Simulation summary

wolframite-type scandium niobate in P2/c, Ir dopant on a Sc site (IrSc), on 1 of 8 sublattice sites
functional: rev-vdW-DF2
remark: doubtful: it includes the strain energy of another functional's geometry
substitutional energy: 8.51 eV